DFT results

Task: estimate the transition-state theory on r²SCAN+rVV10 result for the reaction CCTBA → Co2(CO)5(C6H10)* + CO* (CCTBA = dicobalt hexacarbonyl tert-butylacetylene) at a full inhibitor layer of aniline (bound by aniline → C6H6N* + ½ H2; 1.9 per nm²) on Ru(0001) (clean surface) (1.57 nm² supercell, gas pressure 10 Pa) (remark: not checked against measurements; from a constrained structure, not a true saddle; the top may be a constrained point on the way into the layer; with estimated vibrations).
Answer: log10(A / s⁻¹) for the reaction from the adsorbed state at 250 °C 9.7, log k (base 10, k in s⁻¹) for the surface reaction from the adsorbed state at 250 °C 11.3 and log10 of the reactive sticking probability at 250 °C 0.0

Task: estimate the transition-state theory on r²SCAN+rVV10 result for the reaction Ru(tmm)(CO)3 → Ru(tmm)(CO)2* + CO* (Ru(tmm)(CO)3 = tricarbonyl(trimethylenemethane)ruthenium) at a full inhibitor layer of benzenethiol (bound by PhSH → C6H5S* + ½ H2; 5.4 per nm²) on Cu(111) (clean surface) (1.48 nm² supercell, gas pressure 10 Pa) (remark: not checked against measurements; a surface atom is drawn up, over an unknown barrier; from a constrained structure, not a true saddle; with estimated vibrations).
Answer: log10(A / s⁻¹) for the reaction from the adsorbed state at 250 °C 12.6, log k (base 10, k in s⁻¹) for the surface reaction from the adsorbed state at 250 °C -17.9 and log10 of the reactive sticking probability at 250 °C -32.7

Task: estimate the transition-state theory on r²SCAN+rVV10 result for the reaction Mo(MeCp)(CO)2(NO) → O* + C8H7MoNO2* (Mo(MeCp)(CO)2(NO) = dicarbonyl(methylcyclopentadienyl)(nitrosyl)molybdenum) at a full inhibitor layer of aniline (bound by aniline → C6H6N* + ½ H2; 2.7 per nm²) on bare W(110) (1.48 nm² cell, gas at 10 Pa) (remark: not checked against measurements; from a constrained structure, not a true saddle; the top is only an upper limit; the top may be a constrained point on the way into the layer; with estimated vibrations).
Answer: log10(A / s⁻¹) for the reaction from the adsorbed state at 250 °C 8.9

Task: estimate the transition-state theory on r²SCAN+rVV10 result for the reaction Ge-H* + RuCp2 → Ge-Ru(C5H5)* + CpH (RuCp2 = bis(cyclopentadienyl)ruthenium) on Si0.5Ge0.5(100)-(2×1), with one H on each dimer atom (1.22 nm² cell, gas at 10 Pa) (remark: this method missed its lab check on sticking probabilities; one random arrangement of the alloy; with estimated vibrations).
Answer: log10(A / s⁻¹) for the reaction from the adsorbed state at 250 °C 13.6 and log k (base 10, k in s⁻¹) for the surface reaction from the adsorbed state at 250 °C -3.9